Computed values

PBEsol+DMFT run on TiCo4Au in F-43m, Ag_Au, on 1 of 4 sublattice sites finished: maximum long-time d-shell magnetic moment in the paramagnetic phase = 0.668 μ_B, instantaneous d-shell moment (maximum over sites) = 1.629 μ_B
PBEsol+DMFT run on Ta4NbW in P4/mmm finished: maximum long-time d-shell magnetic moment in the paramagnetic phase = 0.108 μ_B, instantaneous d-shell moment (maximum over sites) = 1.728 μ_B, mass enhancement m*/m = 1.020
PBEsol run on Hf3Pt2NiAl3 in P-62m, (10-10) surface, 6.1 Å film finished: electron work function = 4.10 eV
r²SCAN run on Ba3Zn2Sn2 in C2/m, neutral Sn interstitial, 28-atom cell, from the pure elements finished: energy of formation = -0.26 eV
rVV10 run on Bi2Se2Te in R3m, ultrathin sheet, 3 ML (remark: doubtful) finished: EA = 4.74 eV
HSE06 run on Ti3Pd3Ge2Si in P-62m, (10-10)-oriented surface, 17.0 Å thick finished: average DOS within approximately ±0.2 eV of the Fermi level = 0.359 states/eV per atom
HSEsol run on Sr5InGe2 in Fmmm, V_Sr^× (14-fold site), supercell size: 32 atoms finished: average DOS within approximately ±0.4 eV of the Fermi level = 0.698 states/eV per atom
r²SCAN run on YSc3GeBiTe2 in Pm finished: mean Sc–neighbor distance (6 nearest neighbors) = 2.952 angstrom, mean Y–neighbor distance (6 nearest neighbors) = 3.025 angstrom
LDA run on PtNi3 in R-3m, (10-10)-oriented surface, 6.8 Å thick finished: average DOS within approximately ±0.2 eV of the Fermi level = 1.880 states/eV per atom, spin polarisation in the vicinity of the Fermi level = -72.70 %, maximum local spin moment = 0.800 μ_B
r²SCAN run on Pd4Au3 in Immm, (010)-oriented surface, 5.9 Å thick finished: electron work function = 5.16 eV
TM run on Ru8PtRh3 in P-1, mid pair finished: average DOS within approximately ±0.4 eV of the Fermi level = 1.021 states/eV per atom
optB86b-vdW run on RuRh2 in P-3m1, (11-20)-oriented surface, 6.7 Å thick finished: average DOS within approximately ±0.2 eV of the Fermi level = 1.588 states/eV per atom